Computed values

[DFT-LDA] Pb2Sc2O5 [P4/mmm], on the lattice of Ba2Sc2O5: calculated E_g (direct) = 0.870 eV